ωB97M-V//ωB97X-D3(BJ) gives the gas-phase dissociative ionization e⁻ + TeHPh → TePh⁺ + H + 2 e⁻ (remark: not checked against measurements) a 0 K thermochemical threshold energy of 10.57 eV. LAK on r2SCAN geometries predicts that an O atom (bonded to 3 In and 1 Zn at 1.91 to 2.23 Å) in InGaZnO4 (amorphous, quench rate = 3 K/ps) (quenched sample no. 8, free of defects) (remark: such values missed their lab check; a learned potential made the glass) has an electric quadrupole coupling constant C_Q of the O-17 nucleus of 1.22 MHz.